Simulation summary

- RaPbO₃ [Pm3̄m]: r2SCAN+rVV10 volume per atom 16.1 Å3/atom
- Ba4AuAsS3 [P63/mmc]: HSE06 hybrid DFT computed VBM–CBM gap 0.00 eV
- hexagonal InGaO3 [P63/mmc], (21-30) surface: r2SCAN meta-GGA surface energy 1.36 J m⁻²
- Mg₂Zr₅O₁₂ [P1̄]: r2SCAN meta-GGA shear modulus G 82 GPa, modulus of elasticity in tension 216 GPa
- Cu3NiTe8 [P-3m1]: r2SCAN+rVV10 net magnetization 0.00 μ_B/atom
- CaHf₇S₁₂ [C2]: r2SCAN meta-GGA B0 79 GPa
- LiTlBaMgCrO₄(PO₄)₂ [P3̄], (0001)-oriented surface, no spin: r2SCAN+rVV10 surface energy 0.20 J m⁻²
- Cd₂Zn₂PSeSBr [Pc]: r2SCAN meta-GGA B0 52 GPa
- Fr₃SbTe₃ [Pnma]: r2SCAN+D4 ΔHf -0.89 eV per atom
- Sc₄Ni₅Si [P4/m]: r2SCAN meta-GGA volume per atom 14.6 Å3/atom
- CaScInTeSe6 [C2]: r2SCAN+rVV10 computed smallest direct gap 1.80 eV
- AgCu₂TaTe₄ [P4̄2m], (001)-oriented surface, slab: large: the study of adsorption in HSE06 (starting from r2SCAN's structures) energy of adsorption of CO from the Heyd–Scuseria–Ernzerhof (HSE06) functional -0.73 eV
- TbScBr3 [Pbam]: r2SCAN+rVV10 shear modulus G 15 GPa, modulus of elasticity in tension 36 GPa
- Ca14PbGe17O48 [P1]: r2SCAN meta-GGA volume per atom 12.2 Å3/atom
- Nb₃Se₂S₄ [P4₂/n]: r2SCAN meta-GGA ΔHf -0.96 eV per atom
- Ta₇WSi₁₆ [I4/mmm]: r2SCAN meta-GGA volume per atom 14.4 Å3/atom